With the study of a defect (r²SCAN, against HSE06's band edges), we obtain for bismuth substituting for selenium in Al4C2SeS in No. 82 a formation energy of the defect with the Fermi level at mid-gap, under growth conditions that favour it of 3.00 eV and a defect formation energy E_f (most stable site, E_F at mid-gap, growth conditions favoring the defect) of 3.00 eV. Calculations on Nb3N2 in No. 167 with r2SCAN yield a formation enthalpy of -1.14 eV/atom. With r2SCAN, we obtain for an Al4ZnCa3O10(201) slab in No. 29 (remark: perhaps lowered by a distortion) a surface formation energy of 1.41 J m⁻². Calculations on ZnSr4Si3 in No. 25 with r2SCAN yield a magnetic moment per atom of 0.00 Bohr magnetons per atom. With r²SCAN+U, we obtain for a TiSc2O5(010) slab in No. 36 (on: anion) an energy of adsorption E_ad of H bound to an anion of -0.30 eV. With r2SCAN, we obtain for a NiCo(02-21) slab in No. 166 a surface formation energy of 2.51 J m⁻². Calculations on the (130) surface of CuPtAsS2 in Cmc21 with the study of adsorption in HSE06+D4 (starting from r²SCAN's structures) yield a S* adsorption energy ΔE_ads (hybrid DFT, HSE06+D4) of -0.38 eV. With r²SCAN+U+rVV10, we obtain for a CuVP2O8(010) slab in No. 11 a surface formation energy of 0.53 J m⁻². With r2SCAN, we obtain for VSe2I2 in No. 12 a shear modulus of 8 GPa and a Young's modulus E of 20 GPa. With HSE06, we obtain for AgAsO3 in No. 148 a calculated band-gap energy of 2.21 eV. Calculations on an AlPt2CaSi(101) slab in No. 129 with r2SCAN yield a surface formation energy of 1.17 J m⁻². Calculations on a lithium interstitial in NbMgLa2O6 in No. 14 with r2SCAN yield an interstitial lithium binding energy of -1.55 eV, an insertion voltage for a single Li atom of -1.55 V, a ΔV on adding one Li atom of 10.3 Å^3 and a M_tot(host cell + one Li atom) − M_tot(host cell) of -1 Bohr magnetons. Calculations on ZnTe in F-43m with G₀W₀@r²SCAN, before the exciton yield a calculated G₀W₀ quasiparticle gap (excitonic effects neglected) of 2.65 eV. Calculations on V16SnSi7O56 in No. 148 with HSE06 yield a calculated band gap with SOC of 3.83 eV. Calculations on Al32F in P-43m (no spin) with r2SCAN yield a mean atomic volume of 15.8 Å³/atom. With r2SCAN, we obtain for a Ni15TaSi24(01-11) slab in No. 156 (NM calculation) a surface formation energy of 1.62 J m⁻². With r2SCAN, we obtain for the (112) surface of scheelite-type SrMoO4 in I41/a a surface formation energy of 0.60 J m⁻². With r²SCAN+rVV10, we obtain for MgBa2P2 in No. 36 a magnetic moment per atom of 0.00 Bohr magnetons per atom. With r2SCAN, we obtain for Pd8In2Te in P4/mmm an incompressibility of 148 GPa. With derived from HSE06, and from the study of doping limits (r²SCAN, against HSE06's band edges), we obtain for GaCd2CuTe4 in No. 121 a separation of the n-type and p-type Fermi-level pinning energies of 0.70 eV. With the study of doping limits (r²SCAN, against HSE06's band edges), we obtain for chalcopyrite MgSiAs2 an E_C − E_F at the n-type doping limit of 0.07 eV, a p-type doping limit relative to the valence band maximum of 0.04 eV and a max(n-type doping limit below CBM, p-type doping limit above VBM) of 0.07 eV. Calculations on Ge on Al's site in Al2BiAs in I-42d with the study of a defect in HSE06 (with r²SCAN's lattice and size correction) yield a donor ionisation energy E_C − E_D calculated with HSE06 of 0.17 eV, a HSE06 defect acceptor level above the VBM of 1.29 eV and a min(E_T − E_V, E_C − E_T) for the deepest defect level in HSE06 of 0.17 eV. With r2SCAN, we obtain for Pt6MnSc in No. 225 a magnetic moment per atom of 0.00 Bohr magnetons per atom. With r2SCAN, we obtain for Pd4LaP2 in No. 136 a shear modulus of 37 GPa and a Young's modulus E of 102 GPa.